Computed values

At the LAK on r²SCAN geometries level, a Ga atom (bonded to 4 O; 3.20 Å from the defect) (the lower in coupling of 2 such) at an O vacancy holding one H (charge +1; as H on metal; the missing O was bonded to 3 Ga; nearest metals Ga at 1.8 Å, Ga at 1.8 Å, Ga at 3.3 Å, Ga at 3.4 Å and Ga at 3.4 Å) in amorphous In-Ga-Zn-O (In:Ga:Zn = 1:3:2) (remark: such values missed their lab check; a learned potential made the glass) shows a NQCC C_Q for Ga-71 of -18.9 MHz.
According to LAK on r²SCAN geometries, a Ga atom (bonded to 4 O and 1 H; to 4 O without the defect; 1.81 Å from the defect) at interstitial H (charge -1; as H on metal; nearest metals Zn at 1.7 Å, Ga at 1.8 Å, In at 2.6 Å, Ga at 3.0 Å and Zn at 3.0 Å) in amorphous In-Ga-Zn oxide (In:Ga:Zn = 2:1:3) (remark: such values missed their lab check; a learned potential made the glass; usually not the lowest form at this charge; the sign means little, as η is near 1) has a NQCC C_Q for Ga-71 of 10.1 MHz.
At the r²SCAN level, a Ga atom (with a share of the trapped electrons; neighbours O at 1.91, 1.92 and 1.95 Å; nearest metal In at 2.67 Å; 1.71 Å from the defect) at an O vacancy with one H 3.5 Å away (charge -1; as H on metal; the missing O was bonded to 1 In and 2 Ga; the metals nearest to the vacant site are In at 1.5 Å, Ga at 1.7 Å, In at 2.6 Å, Ga at 2.9 Å and Ga at 3.2 Å) in amorphous In-Ga-Zn-O (In:Ga:Zn = 1:2:1) (remark: such values missed their lab check; a learned potential made the glass; metals trap two of the electrons, and in HSE06 such forms are almost never as stable as charge +1; the sign means little, as η is near 1) shows a NQCC C_Q for Ga-71 of 26.1 MHz and an EFG tensor asymmetry of 0.82.
According to LAK on r²SCAN geometries, a Ga atom (with a share of the trapped electrons; neighbours O at 1.86, 1.88 and 1.89 Å; nearest metal Zn at 2.59 Å; 1.56 Å from the defect) at an O vacancy with one H 2.4 Å away (charge -1; as H on metal; the missing O was bonded to 1 Ga and 2 Zn; the metals nearest to the vacant site are Zn at 1.5 Å, Ga at 1.6 Å, Zn at 1.6 Å, Zn at 3.5 Å and Ga at 3.6 Å) in a-InGaZnO₄ (low density, 5.24 g/cc) (remark: such values missed their lab check; a learned potential made the glass; metals trap two of the electrons, and in HSE06 such forms are almost never as stable as charge +1) has a NQCC C_Q for Ga-71 of -9.7 MHz and an EFG tensor asymmetry of 0.77.
According to r²SCAN, a Ga atom (bonded to 4 O; 3.26 Å from the defect) at an O vacancy holding one H (charge -1; as H on metal; the missing O was bonded to 1 In and 2 Ga; nearest metals In at 1.8 Å, Ga at 2.0 Å, Ga at 2.2 Å, Ga at 3.3 Å and Ga at 3.5 Å) in amorphous In-Ga oxide (In:Ga = 1:5) (remark: such values missed their lab check; a learned potential made the glass; metals trap two of the electrons, and in HSE06 such forms are almost never as stable as charge +1) has a NQCC C_Q for Ga-71 of -19.7 MHz and an EFG tensor asymmetry of 0.64.
According to HSE06 on r²SCAN geometries, a Ga atom (bonded to 4 O at 1.79 to 1.89 Å) in amorphous In-Ga-Zn oxide (In:Ga:Zn = 1:3:6) (defect-free, quenched sample 6) (remark: such values missed their lab check; a learned potential made the glass) has a NQCC C_Q for Ga-71 of 17.1 MHz.
According to HSE06 on r²SCAN geometries, a Ga atom (bonded to 4 O; to 5 O without the defect; 2.23 Å from the defect) at an O vacancy (charge +2; the missing O was bonded to 3 Ga; nearest metals Ga at 1.6 Å, Ga at 2.2 Å, Ga at 2.6 Å, Ga at 3.3 Å and Ga at 3.4 Å) in gallium zinc oxide (amorphous, 5 Ga per 1 Zn) (remark: such values missed their lab check; a learned potential made the glass; includes a lasting rearrangement of the glass) has a NQCC C_Q for Ga-71 of -20.3 MHz.
At the LAK on r²SCAN geometries level, a Ga atom (neighbours O at 1.83, 1.91 and 1.92 Å; H at 1.53 Å; nearest metal Ga at 3.16 Å; 1.53 Å from the defect) at an O vacancy with one H 4.1 Å away (charge -1; as H on metal; the missing O was bonded to 1 In and 2 Ga; the metals nearest to the vacant site are In at 1.6 Å, In at 1.6 Å, In at 2.9 Å, In at 3.2 Å and Ga at 3.5 Å) in indium gallium oxide (amorphous, 2 In per 1 Ga) (remark: such values missed their lab check; a learned potential made the glass; metals trap two of the electrons, and in HSE06 such forms are almost never as stable as charge +1) shows a NQCC C_Q for Ga-71 of -34.7 MHz and an EFG tensor asymmetry of 0.24.
According to r²SCAN, a Ga atom (with a share of the trapped electrons; neighbours O at 1.85 and 1.95 Å; nearest metal Zn at 2.43 Å; 3.57 Å from the defect) at interstitial H (charge -1; as a hydroxyl; nearest metals Ga at 2.4 Å, Zn at 2.4 Å, Zn at 2.5 Å, Ga at 3.0 Å and Ga at 3.4 Å) in gallium zinc oxide (amorphous, 2 Ga per 1 Zn) (remark: such values missed their lab check; a learned potential made the glass; metals trap two of the electrons; includes a lasting rearrangement of the glass) has a NQCC C_Q for Ga-71 of 45.6 MHz and an EFG tensor asymmetry of 0.81.
According to r²SCAN, a Ga atom (neighbours O at 1.83, 1.83 and 1.85 Å; H at 1.60 Å; nearest metal Ga at 2.69 Å; 1.6 Å from the defect) at interstitial H (charge -1; as H on metal; nearest metals Ga at 1.6 Å, Ga at 2.0 Å, Ga at 3.1 Å, Ga at 3.6 Å and Ga at 3.6 Å) in Ga₂O₃ with an amorphous structure (remark: such values missed their lab check; a learned potential made the glass; usually not the lowest form at this charge) has a NQCC C_Q for Ga-71 of 6.7 MHz and an EFG tensor asymmetry of 0.82.
At the r²SCAN level, a Ga atom (bonded to 5 O; to 4 O without the defect; 3.95 Å from the defect) at an O vacancy holding one H (charge +1; as H on metal; the missing O was bonded to 3 In and 1 Ga; nearest metals In at 2.1 Å, In at 2.3 Å, In at 2.3 Å, Ga at 2.4 Å and Ga at 3.7 Å) in amorphous In-Ga-Zn-O (In:Ga:Zn = 3:2:1) (remark: such values missed their lab check; a learned potential made the glass) shows a NQCC C_Q for Ga-71 of -8.1 MHz and an EFG tensor asymmetry of 0.47.
According to r²SCAN, a Ga atom (bonded to 4 O; 3.83 Å from the defect) at an O vacancy holding one H (charge +1; as H on metal; the missing O was bonded to 2 In and 2 Zn; nearest metals Zn at 2.0 Å, In at 2.1 Å, In at 2.1 Å, Ga at 3.7 Å and Ga at 3.7 Å) in amorphous In-Ga-Zn-O (In:Ga:Zn = 5:1:6) (remark: such values missed their lab check; a learned potential made the glass; includes a lasting rearrangement of the glass) has a NQCC C_Q for Ga-71 of 12.1 MHz and an EFG tensor asymmetry of 0.71.
According to r²SCAN, a Ga atom (bonded to 4 O at 1.84 to 1.88 Å) (the lower in coupling of 2 such) in indium gallium oxide (amorphous, 1 In per 2 Ga) (undefected host, quenched structure no. 8) (remark: such values missed their lab check; a learned potential made the glass) has a NQCC C_Q for Ga-71 of -8.3 MHz and an EFG tensor asymmetry of 0.68.
At the LAK on r²SCAN geometries level, a Ga atom (bonded to 4 O; 3.62 Å from the defect) at interstitial H (charge +1; as a hydroxyl; nearest metals Zn at 2.4 Å, Ga at 2.4 Å, Zn at 2.5 Å, Zn at 2.7 Å and Ga at 2.9 Å) in amorphous Ga-Zn oxide (Ga:Zn = 1:2) (remark: such values missed their lab check; a learned potential made the glass; the sign means little, as η is near 1) shows a NQCC C_Q for Ga-71 of 12.2 MHz.
At the LAK on r²SCAN geometries level, a Ga atom (bonded to 4 O; 3.94 Å from the defect) at interstitial H (charge +1; as a hydroxyl; nearest metals In at 2.6 Å, In at 2.6 Å, In at 2.6 Å, Ga at 2.7 Å and In at 2.8 Å) in amorphous In-Ga-Zn-O (In:Ga:Zn = 3:1:1) (remark: such values missed their lab check; a learned potential made the glass; includes a lasting rearrangement of the glass) shows a NQCC C_Q for Ga-71 of -14.4 MHz.
According to LAK on r²SCAN geometries, a Ga atom (bonded to 4 O; 3.90 Å from the defect) at an O vacancy holding two H (charge +2; as one H on metal and a hydroxyl; the missing O was bonded to 1 In, 1 Ga and 2 Zn; nearest metals Ga at 1.9 Å, Zn at 2.0 Å, In at 2.6 Å, Ga at 3.3 Å and Zn at 3.5 Å) in amorphous In-Ga-Zn-O (In:Ga:Zn = 1:1:4) (remark: such values missed their lab check; a learned potential made the glass; the structure isn't a minimum in HSE06) has a NQCC C_Q for Ga-71 of -14.8 MHz.
According to r²SCAN, a Ga atom (bonded to 5 O; 2.72 Å from the defect) at interstitial H (charge -1; as a hydroxyl; nearest metals Ga at 2.5 Å, Ga at 2.5 Å, Ga at 2.7 Å, Ga at 2.9 Å and Zn at 2.9 Å) in amorphous In-Ga-Zn-O (In:Ga:Zn = 1:4:1) (remark: such values missed their lab check; a learned potential made the glass; metals trap two of the electrons, and in HSE06 such forms are almost never as stable as charge +1; includes a lasting rearrangement of the glass) has a NQCC C_Q for Ga-71 of -13.5 MHz and an EFG tensor asymmetry of 0.84.
According to LAK on r²SCAN geometries, a Ga atom (bonded to 4 O; 3.51 Å from the defect) at an O vacancy holding one H (charge -1; as H on metal; the missing O was bonded to 4 Zn; nearest metals Zn at 1.9 Å, Zn at 2.0 Å, Zn at 2.1 Å, Zn at 2.2 Å and Zn at 3.4 Å) in gallium zinc oxide (amorphous, 1 Ga per 5 Zn) (remark: such values missed their lab check; a learned potential made the glass; it may ionize in a larger cell; metals trap two of the electrons, and in HSE06 such forms are almost never as stable as charge +1; the sign means little, as η is near 1) has a NQCC C_Q for Ga-71 of -11.6 MHz.
According to r²SCAN, a Ga atom (bonded to 5 O; 2.97 Å from the defect) at an O vacancy with one H 6.0 Å away (charge -1; as H on metal; the missing O was bonded to 1 In and 2 Ga; the metals nearest to the vacant site are In at 2.0 Å, Zn at 2.3 Å, Ga at 2.5 Å, Ga at 3.0 Å and In at 3.1 Å) in amorphous In-Ga-Zn oxide (In:Ga:Zn = 2:3:1) (remark: such values missed their lab check; a learned potential made the glass; it may ionize in a larger cell; metals trap two of the electrons, and in HSE06 such forms are almost never as stable as charge +1) has a NQCC C_Q for Ga-71 of 11.3 MHz and an EFG tensor asymmetry of 0.66.
At the LAK on r²SCAN geometries level, a Ga atom (bonded to 4 O; 3.73 Å from the defect) at an O vacancy (charge 0; the missing O was bonded to 2 Ga and 1 Zn; nearest metals Ga at 1.5 Å, Ga at 1.7 Å, Ga at 3.5 Å, Ga at 3.6 Å and Zn at 3.6 Å) in gallium zinc oxide (amorphous, 1 Ga per 1 Zn) (remark: such values missed their lab check; a learned potential made the glass; includes a lasting rearrangement of the glass) shows a NQCC C_Q for Ga-71 of 13.9 MHz.
According to HSE06 on r²SCAN geometries, a Ga atom (bonded to 5 O; 3.46 Å from the defect) at an O vacancy with one H 3.2 Å away (charge -1; as H on metal; the missing O was bonded to 4 In; the metals nearest to the vacant site are In at 1.8 Å, In at 1.8 Å, In at 2.4 Å, In at 3.8 Å and In at 3.8 Å) in indium gallium oxide (amorphous, 3 In per 1 Ga) (remark: such values missed their lab check; a learned potential made the glass; metals trap two of the electrons, and in HSE06 such forms are almost never as stable as charge +1) has a NQCC C_Q for Ga-71 of 20.7 MHz.
At the r²SCAN level, a Ga atom (bonded to 4 O; 2.67 Å from the defect) at an O vacancy with one H 2.6 Å away (charge -1; as H on metal; the missing O was bonded to 2 In and 1 Ga; the metals nearest to the vacant site are Ga at 1.6 Å, In at 1.9 Å, In at 2.0 Å, Ga at 3.6 Å and In at 3.7 Å) in indium gallium oxide (amorphous, 1 In per 1 Ga) (remark: such values missed their lab check; a learned potential made the glass; metals trap two of the electrons, and in HSE06 such forms are almost never as stable as charge +1) shows a NQCC C_Q for Ga-71 of -22.0 MHz and an EFG tensor asymmetry of 0.22.
At the HSE06 on r²SCAN geometries level, a Ga atom (bonded to 4 O at 1.83 to 1.91 Å) (the lower in coupling of 2 such) in amorphous In-Ga-Zn-O (In:Ga:Zn = 1:1:2) (undefected host, quenched structure no. 8) (remark: such values missed their lab check; a learned potential made the glass) shows a NQCC C_Q for Ga-71 of -10.7 MHz.
At the r²SCAN level, a Ga atom (bonded to 4 O; to 5 O without the defect; 3.91 Å from the defect) at an O vacancy (charge +2; the missing O was bonded to 3 In and 1 Ga; nearest metals Ga at 2.2 Å, In at 2.3 Å, In at 2.8 Å and Ga at 3.9 Å) in amorphous In-Ga-Zn oxide (In:Ga:Zn = 10:1:1) (remark: such values missed their lab check; a learned potential made the glass; includes a lasting rearrangement of the glass) shows a NQCC C_Q for Ga-71 of -20.6 MHz and an EFG tensor asymmetry of 0.57.